β-silicon nitride, N_i center, charge state -3, C_3h symmetry
functional: PBEsol at r²SCAN's lattice
mean distance from N to 3 Si neighbours (for the defect's N): 1.759 Å

diamond cubic silicon [Fd-3m], Al_Si–N_Si complex, q = 0, C3v
functional: HSE06 at r²SCAN's lattice
mean distance from N to 3 Si neighbours (for the defect's N, 64-site cell, one k-point): 1.974 Å
bond length Al-N (at the defect, 64-site cell, one k-point): 2.132 Å